Simulation summary

## Si0.5Ge0.5(100)-(2×1), with one H on each dimer atom, C atom (in C4H13N2Si; bonded to 3 H and N; one of 4 alike) of the adsorbed product of the step Si-H* + SiH(NMe2)3 → Si-SiH(NMe2)2* + HNMe2, coverage 0.82 per nm²
HSE06 ΔSCF on r2SCAN+rVV10 geometries results
remark: not checked against measurements; one random arrangement of the alloy; the product may have lower forms
C 1s core-level shift relative to C bonded to 3 H and N in gas-phase SiH(NMe2)3: -0.73 eV

## adsorbate-free Ge(100) with buckled Ge-Ge dimers in a p(2×2) arrangement, C atom (bonded to H and 2 C) of intact adsorbed pyrrole, adsorbed at a surface density of 0.78 × 10¹⁴ per cm²
PBEsol ΔSCF on r2SCAN+rVV10 geometries results
remark: not checked against measurements; less sure, as electrons probably drifted into a level that the hole pulls down
core-level C 1s binding-energy shift (relative to C bonded to H and 2 C in gaseous pyrrole): -0.44 eV